{"compound": "monoclinic HfO₂", "space_group": "P2₁/c, #14", "system": "complex formed by magnesium replacing hafnium and tungsten replacing hafnium, net charge 0 e", "method": "r2SCAN", "remark": "such values missed their lab check", "ΔEB(O 1s) w.r.t. perfect bulk (initial-state approx., 1 atom, 3.0 Å from defect center) [eV]": -0.36, "ΔEB(O 1s) w.r.t. perfect bulk (initial-state approx., 1 atom, 3.1 Å from defect center) [eV]": 0.45, "ΔEB(O 1s) w.r.t. perfect bulk (initial-state approx., 1 atom, 3.3 Å from defect center) [eV]": 0.52, "ΔEB(O 1s) w.r.t. perfect bulk (initial-state approx., 1 atom, 3.4 Å from defect center) [eV]": -0.50, "ΔEB(O 1s) w.r.t. perfect bulk (initial-state approx., 1 atom, 3.8 Å from defect center) [eV]": 0.43, "ΔEB(O 1s) w.r.t. perfect bulk (initial-state approx., 1 atom, 3.9 Å from defect center) [eV]": -0.55}
{"compound": "monoclinic ZrO₂", "system": "complex formed by calcium replacing zirconium and an oxygen-site vacancy, -2 charge state, on the oxygen site with 3 zirconium neighbors between 2.05 and 2.16 Å", "method": "r2SCAN", "remark": "such values missed their lab check", "ΔEB(O 1s) w.r.t. perfect bulk (initial-state approx., 1 atom, 3.3 Å from defect center) [eV]": -0.29, "oxygen 1s initial-state core-level shift (CLS) in binding energy with respect to the pristine crystal, for the one atom with the lower value among 2 inequivalent types 3.4 Å from the center of the defect [eV]": -0.56, "initial-state O 1s core-level shift (CLS, binding-energy scale) from pristine bulk for one atom in the shell 3.4 Å from the defect center, higher in value of the shell's 2 site classes [eV]": -0.34, "ΔEB(O 1s) w.r.t. perfect bulk (initial-state approx., 1 atom, 3.5 Å from defect center) [eV]": -0.22, "O 1s ΔBE (initial state, defective minus perfect crystal, 2-atom average at 3.6 Å from the defect center) [eV]": -0.24}